Calculated properties

Formula  Symmetry  System  Theory  Computed min. direct gap [eV]  expt.
Zn6S2TeSe3  P1  -  DD-RSH-CAM  2.955  -
Mg3V2O8  Cmce  +1.5% biaxial strain in the (100) plane  r²SCAN  3.691  unstrained Mg3V2O8 (Cmce): optical gap = 3.85 eV (fundamental absorption boundary, optical absorption)
Zn₂HgBeS₄  R3m, #160  +1.5% uniaxial strain along [1-100]  r²SCAN  1.394  -
ZnCu₂GeTe₄  I-4, #82  -  HSE  0.732  -
Zn₂HgCdTe₄  Cm, #8  +2% uniaxial strain along [100]  DD-RSH-CAM  1.370  -
Li₂RbAsBr₆  R-3, #148  on the lattice of RbLi2SbBr6  LDA  3.150  -
MgSrPO₄F  C2/c, #15  on the lattice of CaMgPO4F  HSE  7.944  -
Cd2SSe  P63mc  -  GW (G₀W₀@HSE06)  2.002  -
KBSiS4  I-4  -  LDA  3.494  -
MgGeP₂  P-4m2, #115  -  HSE  1.060  MgGeP2 (sphalerite, F-43m): band gap = 2.0 eV
Be₂FrBO₃F₂  R32, #155  +1% biaxial strain in the (0001) plane  DD-r2SCANH  10.03  -
AlGaCu₂O₄  P-3m1, #164  -  HSEsol  3.852  -
ilmenite-type ZnSiO3  R-3  -  HSE  6.134  -
FrKF2  R-3m  -1.2% biaxial strain in the (0001) plane  r2SCAN+SOC  5.897  -
AlInAu₂S₂Se₂  C2, #5  -1% biaxial strain in the (010) plane  LMBJ  2.513  -
AlInB₂P₄  Pmm2, #25  -  r2SCANh  1.209  -